DFT results

When substitutional W on the Se sublattice next to an adjacent V_Se in the same Se sublayer of unsupported monolayer 2H-WSe$_2$ is calculated with hybrid DFT (HSE06), the most stable charge state for E$_F$ at midgap is 0.00 e, the highest stable charge state is 1 e and the most negative stable charge state is -1 e.
When the W_Mo-V_S defect pair in a free-standing 2H-MoS$_2$ monolayer is calculated with rev-vdW-DF2, the most stable charge state for E$_F$ at midgap is 0.00 e.
We ran hybrid DFT (HSE06) on an adatom of Ge on free-standing monolayer 2H-WS2 and found that its most stable charge state for E$_F$ at midgap is 0.00 e, its highest stable charge state is 1 e and its most negative stable charge state is 0.00 e.
When Ti_Mo point defect in suspended monolayer 2H-MoTe$_2$ is calculated with hybrid DFT (HSE06) (remark: a charge is only barely stable), the most stable charge state for E$_F$ at midgap is -1 e, the highest stable charge state is 1 e and the most negative stable charge state is -2 e.
When freestanding monolayer h-BN with F substituted at the N site is calculated with hybrid DFT (HSE06), the most stable charge state for E$_F$ at midgap is 0.00 e, the highest stable charge state is 0.00 e and the most negative stable charge state is -1 e.
When Al_Se point defect in suspended monolayer 2H-MoSe$_2$ is calculated with dielectric-dependent range-separated hybrid r2SCAN, the most stable charge state for E$_F$ at midgap is 0.00 e, the highest stable charge state is 1 e and the most negative stable charge state is -1 e.
We ran dielectric-dependent range-separated hybrid r2SCAN on a vacancy of Se in free-standing monolayer 1T-HfSe2 and found that its most stable charge state for E$_F$ at midgap is 2 e, its highest stable charge state is 2 e and its most negative stable charge state is 0.00 e.
We ran hybrid DFT (HSE06) on isolated Ni adatom on an unsupported InSe monolayer and found that its most stable charge state for E$_F$ at midgap is 1 e, its highest stable charge state is 1 e and its most negative stable charge state is -1 e.